DFT results

When a LiC(112) [Immm]/CdS(11-20) [P6_3mc] stack is calculated with r2SCAN+rVV10, the work of separation (WoS) is 0.480 J/m², the smallest cross-interface atomic separation is 2.28 Å and the interface dipole potential step ΔV is -0.990 eV.
We ran r2SCAN meta-GGA on Mg/amorphous ZrO2 (remark: a learned potential made the glass) and found that its workfunction of the detached gate metal is 3.64 eV.
When a bilayer with In2Se3-tet on top of HfSe2 is calculated with r2SCAN+rVV10, the Eb is 12.7 meV/Å^2, the interlayer distance is 3.48 Å and the potential step due to the interface dipole is -0.0439 eV.
When scheelite-type ZrGeO4 is calculated with PBE0, the formation energy from the elements is -2.7 eV/atom.
We ran r2SCAN meta-GGA on GaAs(001) contacted by Y3Si5 and found that its interface energy E_int is -0.290 J/m².
When an amorphous Zr0.1Si0.9O2 gate dielectric on 4H-SiC is calculated with dielectric-dependent PBE0 (remark: a learned potential made the glass), the calculated band-gap energy of the gate insulator is 9.39 eV.
When KDyS2(0001) [R-3m] on top of Al2O3(0001) [R-3c] is calculated with r2SCAN+rVV10 with HSE06 band edges (remark: 4f levels left out), the band offset VBM(KDyS2) − VBM(Al2O3) is 2.63 eV and the band offset CBM(KDyS2) − CBM(Al2O3) is -2.40 eV.
When a Na(100) [Im-3m]/BaNb4O6(001) [P4/mmm] stack is calculated with r2SCAN+rVV10, the work of separation (WoS) is 1.34 J/m², the smallest cross-interface atomic separation is 2.46 Å and the Φ(Na) − Φ(BaNb4O6) is -0.482 eV.
We ran r2SCAN+rVV10 with HSE06 band edges on TiO2(101) [I4_1/amd] covered by VB2(10-11) [P6/mmm] (remark: this method failed a lab check: a barrier's change between two metals on one substrate) and found that its n-SBH is 0.165 eV and its p-SBH is 3.43 eV.
We ran r2SCAN+rVV10 on Fm-3m Pt(111) on R-3c MgCO3(10-14) and found that its smallest cross-interface atomic separation is 2.31 Å and its interface dipole potential step ΔV is 0.798 eV.
We ran r2SCAN+rVV10 on a CaTiO3(010) [Pnma]/Ca2Ta2O7(100) [Fd-3m] stack, fit 2 and found that its smallest cross-interface atomic separation is 1.79 Å and its interface dipole potential step ΔV is -0.813 eV.
When Au(001) on Ga2O3(01−12) (corundum structure) is calculated with r2SCAN+rVV10, the interfacial distance is 2.17 Å.
We ran r2SCAN+rVV10 on P63/mmc ScTe(10-10) on P-3m1 CaMg2Bi2(0001) (remark: this method failed a lab check: work of separation) and found that its work of separation (WoS) is 0.402 J/m².
When a bilayer with TiNBr on top of PtTeS is calculated with r2SCAN+rVV10 with HSE06 band edges (remark: this method failed a lab check: barrier for holes), the band offset VBM(PtTeS) − VBM(TiNBr) is 0.449 eV.
We ran r2SCAN+rVV10 with HSE06 band edges on Ca2AsI(10-14) [R-3m] on top of Na3As(0001) [P6_3/mmc], fit 3 and found that its band offset VBM(Ca2AsI) − VBM(Na3As) is -0.171 eV and its band offset CBM(Ca2AsI) − CBM(Na3As) is 1.22 eV.
When SrCaAl4 [Imm2, No. 44] is calculated with DFT (PBEsol), the B0 is 51 GPa.
We ran r2SCAN with HSE06 band edges on ZnTe(110) contacted by TiSi2 (remark: this method failed a lab check: a barrier's change between two contacts on one III–V crystal; this method failed a lab check: a barrier's change between two nitrides or other such compounds on Si or Ge) and found that its n-SBH is 1.11 eV and its p-SBH is 0.845 eV.
We ran DFT (PBEsol) on Hf9W4B [P63/mmc] and found that its atomic volume is 19 Å³ per atom.
We ran r2SCAN+rVV10 on P2/c InNbO4(010) on P-31m BaSb2O6(10-11) and found that its work of separation (WoS) is 1.33 J/m², its smallest cross-interface atomic separation is 2.03 Å and its interface dipole potential step ΔV is -0.195 eV.
When a Pd(100) [Fm-3m]/InN(10-10) [P6_3mc] stack, fit 3 is calculated with r2SCAN+rVV10 (remark: this method failed a lab check: work of separation), the work of separation (WoS) is 2.54 J/m².
When a bilayer with LaOCl on top of MgPSe3 is calculated with HSE06 with r2SCAN's spin-orbit shift, the calculated band gap of MgPSe3 is 3.04 eV and the calculated band gap of LaOCl is 5.90 eV.
We ran r2SCAN+rVV10 with HSE06 band edges on MgO(100) [Fm-3m] on top of CsPbCl3(100) [Pm-3m] and found that its band offset VBM(MgO) − VBM(CsPbCl3) is -1.07 eV and its band offset CBM(MgO) − CBM(CsPbCl3) is 4.07 eV.
When an AlSb(110) [F-43m]/ZnSnSb2(110) [I-42d] stack is calculated with r2SCAN+rVV10, the work of separation (WoS) is 1.39 J/m², the smallest cross-interface atomic separation is 2.62 Å and the interface dipole potential step ΔV is -0.0189 eV.
We ran r2SCAN+rVV10 on a bilayer with PtTe2 on top of W0.25Mo0.75Se2 and found that its Eb is 15.9 meV/Å^2, its interlayer distance is 3.64 Å and its potential step due to the interface dipole is 0.00523 eV.